First-principles data

Tc2BeSi2 in I4/mmm / r2SCAN / E$_{form}$: -0.37 eV/atom
CdZnSi$_2$As$_4$ in I-4, No. 82 / r2SCAN+rVV10 / E$_{form}$: -0.22 eV/atom
cubic cadmium peroxide / r2SCAN / DOS effective mass of electrons m$_{de}$: 9.38 m_0 / m*$_e$ along the lightest axis: 2.51 m_0 / heaviest principal electron mass: 2.51 m_0 / CB to CB+1 separation ΔE at the CBM k-point: 1.67 eV / valence-band DOS effective mass: 2.60 m_0 / m$_h$* along the lightest direction: 1.24 m_0
CaB$_6$ (calcium hexaboride) in Pm-3m, No. 221 / r2SCAN / E$_{form}$: -0.48 eV/atom; vs expt.: formation enthalpy = -28.6 kcal/mol (298 K)